Calculated properties

When an unsupported (001) nanosheet comprising 6 cationic layers of m-HfO2 (P21/c) (+3% in-plane biaxial strain, unpassivated) is calculated with r²SCAN+rVV10 (remark: not checked against measurements), the bulk stress σxx at the same strain (x along the 5.24 Å in-plane cell edge, tension positive) is 11.70 GPa, the in-plane σ_bulk perpendicular to the 5.24 Å cell edge at the same strain (σ > 0 in tension) is 13.73 GPa, the magnitude of the in-plane shearing stress parallel to the cell's 5.24 Å side in a bulk crystal under identical strain is 0.00 GPa, the diagonal component of the surface stress tensor along the 5.24 Å cell edge (tension positive) is -1.19 N/m, the surface stress component perpendicular to the 5.24 Å axis (positive in tension) is -1.33 N/m and the shear surface stress abs(f12) (axis 1 along the 5.24 Å lattice vector) is 4.69 N/m.